DFT results

crystal	case	method	remark	quadrupole coupling C_Q of ¹⁷O [MHz]
a-InGaZnO4 (cooling rate 270 K/ps)	O atom (bonded to 1 In and 3 Zn; 2.89 Å from the defect) at an O vacancy (charge 0; the missing O was bonded to 2 In and 2 Zn; nearest metals In at 1.4 Å, Zn at 2.0 Å, Zn at 2.0 Å, Zn at 3.3 Å and Ga at 3.3 Å)	LAK on r²SCAN geometries	such values missed their lab check; a learned potential made the glass; the structure isn't a minimum in HSE06; includes a lasting rearrangement of the glass	-3.71